Formula & Symmetry & System & Functional & Remark & Result \\
\hline
Cd4Se3Te & Amm2 & Sb substituting for Te, 1 in 4 & AM05 & - & calculated HOMO-LUMO energy gap ΔE_HL 0.000 eV \\
In4Se3S & P-6m2, no. 187 & - & DD-RSH-CAM & - & calculated maximum gap around the Fermi energy 1.483 eV; calculated HOMO-LUMO energy gap ΔE_HL 1.483 eV \\
TiNb2Ge6 & C222 & (001) surface, 20.3 Å film & MACE-MPA-0 (machine-learned potential) & - & surface energy per unit area 1.57 J m-2 \\
Ag2ZnIn2S5 & Cm & (010) surface, 6.0 Å film & PBEsol+D3 & doubtful: it includes the strain energy of another functional's geometry & surface energy per unit area 0.78 J m-2 \\
Zr3Fe & P4/mmm, no. 123 & - & EAM (force field) & without LO-TO splitting & maximum zone-center phonon frequency (no LO-TO splitting) 227 1/cm \\
Ti3Rh2Au & P4/mmm, no. 123 & Nb_Ti defect (next to 8 Rh and 4 Ti), 1 out of 12 & DFT (r2SCAN) & - & lattice parameter a 2.925 angstrom; unit-cell parameter c 10.93 angstrom; average bond length at the dopant site (12 nearest neighbors) 2.774 angstrom; relative change in volume per atom 0.422 % \\
Zr4Ti3N7 & P-1, no. 2 & Mo_Ti defect (site 2 of 2), 1 out of 6 & DFT (r2SCAN) & - & lattice parameter a 3.153 angstrom; unit-cell edge length b 7.059 angstrom; unit-cell parameter c 7.685 angstrom; average bond length at the dopant site (6 nearest neighbors) 2.246 angstrom; relative change in volume per atom 0.281 % \\
tantalum(IV) sulfide & R-3m, no. 166 & Sb_Ta defect, 1 out of 8 & r2SCAN+D3(BJ) & - & lattice parameter a 3.454 angstrom; unit-cell parameter c 35.48 angstrom; average bond length at the dopant site (6 nearest neighbors) 2.567 angstrom; relative change in volume per atom 3.869 % \\